First-principles data

Formula & Symmetry & System & Functional & Remark & Result \\
\hline
C1 Co1 Ho2 & P6_3/mmc & - & r2SCAN & 4f moments left out; the magnetic order is undecided & maximum atomic magnetic moment μ_max 1.67 μB; volume magnetization μ0M 0.17 T; absolute value of the spin polarization at EF 73 % \\
(100)-oriented Pd1 Pt8 surface & I4/mmm & - & r2SCAN & - & work function φ 5.34 eV \\
Hg5 Se1 Te4 & R3m & - & r2SCAN+rVV10 & - & average volume per atom 33.6 A^3/atom \\
La2Cu2Ag & Cmmm & neutral Cu vacancy, Cu-rich & r2SCAN & - & formation energy E_f 0.64 eV \\
(112)-oriented Pd2 Si2 Y1 surface & I4/mmm & - & r2SCAN & - & work function φ 4.34 eV \\
Mg1 Na1 Sb1 & P4/nmm & - & r2SCAN & - & lowest antisite pair formation energy 1.35 eV \\
(001)-oriented Cd1 Cu2 S1 Se3 Sn1 surface & Cm & - & r2SCAN & on the first side of (001), next to Cu and S & r2SCAN activation energy for H2 dissociation from the gas phase 1.569 eV; dissociative chemisorption energy of H2 with fragments on neighbouring sites at the r²SCAN level 1.49 eV; DFT-r2SCAN transition-state energy for bond cleavage in H2 1.57 eV \\
LiAlTe2 & I-42d & - & HSE06 & - & calculated direct band gap 3.12 eV; calculated Eg^SOC 2.88 eV; crystal density 4.00 g/cm^3; ΔE vs. competing phases -56 meV atom⁻¹ \\
(201)-oriented Gd1 Ni1 Sb2 surface & P4/nmm & - & r2SCAN & - & work function φ 4.43 eV \\
Hf4 N4 Zr1 & C2/m & - & r2SCAN & - & bulk modulus 236 GPa \\
ZnIn2S4 & P63mc & - & r2SCAN+rVV10 & - & calculated band gap Eg of an isolated single layer 0.00 eV \\
LiHg3 & P63/mmc & - & PBEsol & - & magnetization M 0.00 μB/atom \\
Bi1 Ti1 & P4/nmm & - & rev-vdW-DF2 & - & average volume per atom 24.3 A^3/atom \\
(10-10)-oriented Ga4 Ti5 surface & P6_3/mcm & - & r2SCAN & - & r²SCAN ΔE_ads(H) -1.25 eV; r²SCAN ΔE_ads(N) -3.21 eV; r2SCAN-calculated ΔΔE_ads(H − N) 1.97 eV \\
(111)-oriented L12 HfPt3 surface & Pm-3m & slab: large & r2SCAN & - & *CO adsorption energy ΔE from r2SCAN -1.794 eV \\
Ca2Ga3 & Fdd2 & (100) surface & r2SCAN & - & work function φ 3.33 eV \\